Calculated properties

We ran DFT (PBEsol) on Nb4Co (I4/m) and found that its density of states within about 0.2 eV of the Fermi level is 0.920 states/eV per atom, its shear modulus (Hill average) is 51.35 GPa, its Young's modulus (Hill average) is 141.7 GPa, its elastic constant C11 is 274.1 GPa, its elastic constant C12 is 165.3 GPa and its elastic constant C13 is 147.0 GPa.

When Ru2Ge (P-62m) is calculated with rSCAN, the density of states within about 0.2 eV of the Fermi level is 0.770 states/eV per atom.

We ran r2SCAN meta-GGA on Ta3Pb (Cmcm) and found that its density of states within about 0.2 eV of the Fermi level is 0.539 states/eV per atom.

We ran r2SCAN meta-GGA on ScZrV2Bi2 (I4mm) (on the lattice of ScZrV2Sb2) and found that its density of states within about 0.2 eV of the Fermi level is 0.547 states/eV per atom.

When Cd4Pt2InAl (P-6m2) is calculated with SG4, the density of states within about 0.2 eV of the Fermi level is 0.217 states/eV per atom.

We ran vdW-DF-cx on Ca2Au2PSb (P3m1) (at 4 GPa) and found that its density of states within about 0.2 eV of the Fermi level is 0.104 states/eV per atom.

When W2Nb (Cmmm) is calculated with DFT (PBEsol), the density of states within about 0.2 eV of the Fermi level is 0.441 states/eV per atom.

We ran DFT-LDA on Pd3FeCu2 (P4/mmm) and found that its density of states within about 0.2 eV of the Fermi level is 0.604 states/eV per atom, its spin polarisation near the Fermi level is -64.22 % and its largest spin moment on one atom is 3.014 μB.

We ran AM05 on Hf5Cr (Cmmm) and found that its density of states within about 0.2 eV of the Fermi level is 1.212 states/eV per atom.

We ran DFT (PBEsol) on Nb3Mo3PtAl (Pmm2) and found that its density of states within about 0.2 eV of the Fermi level is 1.099 states/eV per atom, its shear modulus (Hill average) is 94.09 GPa, its Young's modulus (Hill average) is 248.1 GPa, its Poisson's ratio (Hill average) is 0.319, its longitudinal speed of sound in a polycrystal is 5.869 km/s and its transverse speed of sound in a polycrystal is 3.028 km/s.

We ran DFT-LDA on SrZnPt2Sn (I-4m2) and found that its density of states within about 0.2 eV of the Fermi level is 0.442 states/eV per atom.

When Y2PtN2 (I4/mmm) is calculated with r2SCAN meta-GGA, the density of states within about 0.2 eV of the Fermi level is 0.061 states/eV per atom.

We ran DFT (PBEsol) on Nb2CrMn (Fm-3m) (+2% uniaxial strain along [001]) and found that its density of states within about 0.2 eV of the Fermi level is 0.801 states/eV per atom, its mean Fermi velocity is 3.965 10⁵ m/s, its energy relative to the unstrained cell is 6.044 meV/atom and its uniaxial stress, positive in tension is 6.729 GPa.

We ran vdW-DF2 on Sr2Cu2InSi (P4mm) and found that its density of states within about 0.2 eV of the Fermi level is 0.587 states/eV per atom.

We ran r2SCAN meta-GGA on Sc2PBi (P6_3/mmc) (+1% biaxial strain in the (11-20) plane) and found that its density of states within about 0.2 eV of the Fermi level is 0.457 states/eV per atom, its energy relative to the unstrained cell is 1.910 meV/atom and its mean in-plane stress, positive in tension is 1.227 GPa.

We ran DFT (PBEsol) on Zr2AuC (R-3m) and found that its density of states within about 0.2 eV of the Fermi level is 0.886 states/eV per atom, its mean Fermi velocity is 2.802 10⁵ m/s, its shear modulus (Hill average) is 71.62 GPa, its Young's modulus (Hill average) is 186.9 GPa, its elastic constant C11 is 260.4 GPa and its elastic constant C12 is 87.59 GPa.